| Crystal | Case | Functional | Remark | Result |
|---|---|---|---|---|
| Al(N(CH$_3$)$_2$)(C$_2$H$_5$)(ads) on gamma-TiAl(110) (Al-terminated) | - | r2SCAN+rVV10//rev-vdW-DF2 | the same calculation in rev-vdW-DF2 missed its lab check; the slab's lower magnetic state isn't used | formation energy taking Al(s), CH$_4$(g), NH$_3$(g) and H$_2$(g) as the reference states 1.41 eV |
| N vacancy near the heterointerface of Al$_{0.5}$Ga$_{0.5}$N grown pseudomorphically on GaN(0001) | 1.0 Å into the Al0.5Ga0.5N from interface 1, the Ga face, (0001), of GaN against Al0.5Ga0.5N, at a site bonded to 1 Al + 3 Ga, Fermi level at the VBM of GaN, against N2 molecules | r²SCAN | one site in one model; not checked against measurements | defect formation energy in charge state +3 2.36 eV; defect formation energy in charge state +2 2.27 eV; defect formation energy in charge state +1 2.18 eV; defect formation energy in charge state 0 4.68 eV; defect formation energy in charge state -1 7.43 eV |
| Mo(NH)(PF$_3$)$_3$ on Mo/N-terminated β-Mo$_2$N(001) | - | rev-vdW-DF2 | this method missed its lab check; some starts fell apart, so it may be short-lived | formation energy relative to Mo(s), HF(g), PH$_3$(g), NH$_3$(g) and H$_2$(g) -8.03 eV |
| SiH$_3$SiH$_2$SiH$_2$ on the Ni/Si-terminated NiSi(111) surface at an initial Si adatom coverage of 2.6 nm⁻² | slab area 1.16 × 10⁻¹⁴ cm² per cell | rev-vdW-DF2 | this method missed its lab check on clean surfaces | reaction energy of formation from gaseous SiH$_4$ and gaseous H$_2$ -0.81 eV; change in adsorption energy relative to the clean surface (positive = weaker binding) 0.25 eV |
| Cp adsorbed on Al/Ni-terminated NiAl(110) precovered with 12.2 Al per nm² | slab area 1.64 × 10⁻¹⁴ cm² per cell | RPBE//rev-vdW-DF2 | the same calculation in rev-vdW-DF2 missed its lab check on clean surfaces | reaction energy of formation from gaseous CH$_4$ and gaseous H$_2$ 6.64 eV |
| an O vacancy near the interface of SiO2 on Si3N4 | 0.4 Å into the amorphous SiO2 from interface 1, at a site bonded to 2 Si, Fermi level at the VBM of amorphous Si3N4, against O2 molecules | r²SCAN | one site in one model; not checked against measurements | defect formation energy in charge state +1 6.37 eV; defect formation energy in charge state 0 5.40 eV |
| surface-bound CHCHCH on silicon-terminated TaSi$_2$(10$\bar{1}$2) | - | optB88-vdW//rev-vdW-DF2 | the same calculation in rev-vdW-DF2 missed its lab check | reaction energy of formation from gaseous CH$_4$ and gaseous H$_2$ 2.34 eV |
| self-localized holes in the peroxide configuration (q = +2) in an amorphous In-Ga-O network with 1 In to every 1 Ga | within a few Å of a VBM O site (initial bond lengths: O–Ga 1.87 Å, O–In 2.04 and 2.23 Å), E$_F$ = E$_{CBM}$, vs. defect-free film | DD-PBE0 | a learned potential made the glass; not checked against measurements, and a related check on crystals missed; one site in one model | formation energy in charge state +2 3.12 eV |
| CH$_2$CHCH$_2$ on the Co/Si-terminated (110) surface of CoSi$_2$ | - | rev-vdW-DF2 | this method missed its lab check | reaction energy of formation from gaseous CH$_4$ and gaseous H$_2$ 2.15 eV |
| V_O near the interface of orthorhombic Hf$_{0.5}$Zr$_{0.5}$O$_2$ with its (100) face on amorphous SiO$_2$ | 5.7 Å into the orthorhombic Hf0.5Zr0.5O2 from interface 2, at a site bonded to 2 Hf + 1 Zr, Fermi level at the VBM of orthorhombic Hf0.5Zr0.5O2, against O2 molecules | HISS | one site in one model; a nearby site is lower; a lower state of another sort isn't counted; not checked against measurements | defect formation energy in charge state +1 2.17 eV |
| BH on Ru(10$\bar{1}$1) | - | rev-vdW-DF2 | this method missed its lab check | reaction energy of formation from gaseous BH$_3$ and gaseous H$_2$ -2.44 eV |
| SiH2SiH2 adsorbed on Si-terminated MnP-type RhSi(011) (axes b < a < c) | - | rev-vdW-DF2 | this method missed its lab check; some starts fell apart, so it may be short-lived | reaction energy of formation from gaseous SiH$_4$ and gaseous H$_2$ -1.63 eV |
| Rh(CH$_3$)(PF$_3$)$_2$ on Rh(211) | - | rev-vdW-DF2 | this method missed its lab check; some starts fell apart, so it may be short-lived | formation energy relative to Rh(s), CH$_4$(g), HF(g), PH$_3$(g) and H$_2$(g) -5.15 eV |
| Si(CH$_3$)$_2$(N(C(CH$_3$)(NCH$_3$))(CH$_3$))/Ni(111) | - | rev-vdW-DF2 | this method missed its lab check | energy of formation from CH$_4$(g), NH$_3$(g), SiH$_4$(g) and H$_2$(g) 2.37 eV |
| interstitial O in amorphous In-Ga oxide (In:Ga = 1:2) | at a site where it rests at charge 0 as a peroxide ion, with O bonded to Ga at 1.90 Å, Ga at 1.97 Å, and O bonded to In at 2.15 Å, In at 2.26 Å, Fermi level at the conduction band minimum, against ½O2 | HSE06 | a learned potential made the glass; not checked against measurements, and a related check on crystals missed; one site in one model | formation energy in charge state 0 1.14 eV; formation energy in charge state -2 -1.36 eV |
| cyclic adsorbate cyclo[CH$_2$CH$_2$CH$_2$CH$_2$CH$_2$CH$_2$CH$_2$CH] on an Ir(111) slab | - | optB88-vdW//rev-vdW-DF2 | the same calculation in rev-vdW-DF2 missed its lab check | reaction energy of formation from gaseous CH$_4$ and gaseous H$_2$ 5.04 eV |
| interstitial O in amorphous InGaZnO4 of low density (5.53 g/cm³) | at a site where it rests at charge 0 as a peroxide ion, with O bonded to In at 2.29 Å, In at 2.29 Å, and O bonded to In at 2.12 Å, In at 2.22 Å, In at 2.31 Å, Fermi level at the conduction band minimum, against ½O2 | r²SCAN | a learned potential made the glass; not checked against measurements, and a related check on crystals missed; a single hole may be bound too weakly; one site in one model | formation energy in charge state -1 0.09 eV |
| interstitial F in amorphous In-Zn oxide (In:Zn = 1:1) | at a site where it rests at charge -1 as a fluoride ion, with F bonded to In at 2.15 Å, Zn at 2.22 Å, Fermi level at the conduction band minimum, against ½F2 | HISS | a learned potential made the glass; not checked against measurements; one site in one model | formation energy in charge state -1 -3.46 eV |
| extra hydrogen atom in an interstitial position near the Al$_2$O$_3$/SiC(0001) boundary (4H polytype) | 3.7 Å into the amorphous Al2O3 from interface 1, the Si face, (0001), of 4H-SiC against Al2O3, bonded to 1 O at charge +1, bonded to 2 Al at charge -1, Fermi level at the VBM of 4H-SiC, against H2 molecules | HSE06 | one site in one model; not checked against measurements | defect formation energy in charge state 0 2.34 eV |
| BO adsorbed on the Si-terminated (112) surface of tetragonal WSi$_2$ | - | rev-vdW-DF2 | this method missed its lab check | formation energy relative to BH$_3$(g), H$_2$O(g) and H$_2$(g) -1.74 eV |
| F occupying the oxygen site in amorphous 5:1:6 In-Ga-Zn oxide | E$_F$ = E$_{CBM}$, chemical potentials from ½F$_2$ and ½O$_2$, O site with Zn–O bonds of 2.02 and 2.24 Å and In–O bonds of 2.14 and 2.36 Å before substitution | r²SCAN | a learned potential made the glass; not checked against measurements; one site in one model | formation energy in charge state +1 -1.77 eV |
| BCl on Co(0001) | - | r2SCAN+rVV10//rev-vdW-DF2 | the same calculation in rev-vdW-DF2 missed its lab check | formation energy relative to BH$_3$(g), HCl(g) and H$_2$(g) -1.97 eV |
| one added water molecule (whole or as two hydroxyls) in amorphous In-Ga oxide (In:Ga = 3:1) | at a site beside a void where it rests at charge 0 as two hydroxyls, with O bonded to In at 2.15 Å, In at 2.24 Å, In at 2.39 Å, and O bonded to In at 2.24 Å, In at 2.27 Å, Fermi level at the conduction band minimum, against water vapour | r²SCAN | a learned potential made the glass; not checked against measurements, and a related check on crystals missed; without dispersion; one site in one model | formation energy in charge state 0 -0.98 eV |
| interstitial N$_2$ molecule in amorphous In-Ga-Zn oxide (In:Ga:Zn = 3:2:1) | site next to a void, relaxing at q = 0 to an N$_2$ molecule with no N–metal bonds, Fermi level at the CBM, referenced to gas-phase N$_2$ | HSE06 (relaxed in HSE06) | a learned potential made the glass; not checked against measurements; without dispersion; one site in one model | formation energy in charge state 0 2.08 eV |
| atomic B adsorbed on Mo(321) precovered with 23.4 B per nm² | 1.11 nm² cell | rev-vdW-DF2 | this method missed its lab check on clean surfaces; the layer has a lower arrangement that the search missed | reaction energy of formation from gaseous BH$_3$ and gaseous H$_2$ -0.93 eV; change in adsorption energy relative to the clean surface (positive = weaker binding) 0.42 eV |
| N occupying the oxygen site in amorphous 1:1:2 In-Ga-Zn oxide | fourfold oxygen site, bonds before substitution 1.96, 1.97 and 2.12 Å to Zn and 2.17 Å to In, ε$_F$ at the CBM, ½N$_2$ and ½O$_2$ as references | r²SCAN | a learned potential made the glass; not checked against measurements, and a related check on crystals missed; a single hole may be bound too weakly; one site in one model | formation energy in charge state 0 4.42 eV |
| nitrogen incorporated in place of oxygen in an amorphous Ga-Zn-O network (Ga-to-Zn ratio of 1 to 5) | O site, pre-defect bonds 1.82/1.84 Å to Ga and 1.98 Å to Zn, E$_F$ = E$_C$, vs. ½N$_2$ and ½O$_2$ | DD-PBE0 | a learned potential made the glass; not checked against measurements, and a related check on crystals missed; one site in one model | formation energy in charge state +1 7.62 eV; formation energy in charge state -1 3.06 eV |
| SiH2N(CH3)2 adsorbed on Si-terminated C49-TiSi2(021) (axes a < c < b) | - | optB88-vdW//rev-vdW-DF2 | the same calculation in rev-vdW-DF2 missed its lab check | energy of formation from CH$_4$(g), NH$_3$(g), SiH$_4$(g) and H$_2$(g) 0.47 eV |
| hydrogen interstitial (H_i) in amorphous Ga-Zn oxide with Ga:Zn = 1:2 | site-averaged, Fermi level at the conduction band minimum (n-type limit), ½H$_2$ reference | r²SCAN | a learned potential made the glass; not checked against measurements; some of its traps are shallow in r2SCAN, and may ionise in a larger cell | formation energy in charge state -1 0.57 eV |
| vacant Ta site in amorphous TaC | sample mean, one value per site | PBEsol on r2SCAN geometries | not checked against measurements; a learned potential made the glass; sites were chosen for an easy hop of the host's atom | Ta vacancy formation energy, bulk tantalum reference 3.52 eV |
| Ni(CH2CHCH)Cp adsorbed on Si-terminated NiSi2(111) | - | rev-vdW-DF2 | this method missed its lab check | formation energy relative to Ni(s), CH$_4$(g) and H$_2$(g) 7.94 eV |
| interstitial O in a non-crystalline In-Ga-Zn mixed oxide (In:Ga:Zn = 1:2:1 by moles of metal) | at a site where it rests at charge 0 as a peroxide ion, with O bonded to Zn at 2.08 Å, Ga at 2.17 Å, In at 2.22 Å, and O bonded to Ga at 2.12 Å, In at 2.18 Å, Fermi level at the conduction band minimum, against ½O2 | HSE06 | a learned potential made the glass; not checked against measurements, and a related check on crystals missed; a single hole may be bound too weakly; one site in one model; a lower form of another sort isn't counted | formation energy in charge state -1 0.49 eV |